Computed values

r²SCAN run on ScPtSi (#189) finished: reflectance (450 nm) = 42 %, reflectance (550 nm) = 42 %, reflectance (633 nm) = 45 %, reflectance (650 nm) = 46 %